{"compound": "Ti3InN (100)", "space_group": "C2/m, monoclinic", "system": "film thickness 13.3 Å", "method": "r2SCAN+SOC", "computed band gap [eV]": 0.00}
{"compound": "SrPt3Ga2", "space_group": "P6/mmm, hexagonal", "method": "DFT-r2SCAN", "lattice constant a [Å]": 5.666, "lattice constant c [Å]": 3.963}
{"compound": "Nb7Ir6 (10-11)", "space_group": "R-3m, rhombohedral", "system": "film thickness 13.4 Å", "method": "v2-sregTM", "work function [eV]": 4.47}
{"compound": "TiFeCoGa", "space_group": "F-43m, cubic", "system": "neutral Fe antisite on the Co site, cell size N_atoms = 32", "method": "DFT-HSE06", "density of states within about 0.4 eV of the Fermi level [states/eV per atom]": 0.174}